Calculated properties

formula & system & theory & q$_{B}$(reacting O, TS) [e] & q$_{B}$(reacting Si, TS) [e] & q$_{B}$(reacting Al, TS) [e] & q$_{B}$(reacting C, TS) [e] \\
\hline
α-cristobalite SiO$_{2}$(101) with single silanols (one OH per surface Si) at 4.9 per nm² & reaction O-SiMe3* + AlMe3 → O-AlMe2* + SiMe4 (inhibitor's displacement; following O-H* + SiMe3(NMe2) → O-SiMe3* + HNMe2; the grafted Si is bonded to one O of the surface), 1.63 nm² slab cell & r²SCAN+rVV10 & -1.71 & 2.85 & 2.43 & -0.75 \\